First-principles data

| Compound | Space group | System | Theory | Remark | E_form [eV] |
|---|---|---|---|---|---|
| HfZrGe2As2 | P4mm | neutral As monovacancy (V(As)) (9-fold site), 24-atom simulation cell, with respect to the elemental phases | SevenNet-l3i5 (machine-learned potential) | - | 2.41 |
| ScMnFe2C | P4/mmm | neutral C monovacancy (V(C)), 40-atom simulation cell, with respect to the elemental phases | HSE06 hybrid DFT | doubtful: it includes the strain energy of another functional's geometry | 0.81 |
| Au12CuIn3 | P4/mmm | neutral Au monovacancy (V(Au)) (site 2 of 5), 32-atom simulation cell, with respect to the elemental phases | r2SCAN meta-GGA | - | 0.18 |
| BaIrRhB2 | I-4m2 | neutral Ir interstitial (Ir(i)), 25-atom simulation cell, with respect to the elemental phases | DFT (PBEsol) | - | 0.26 |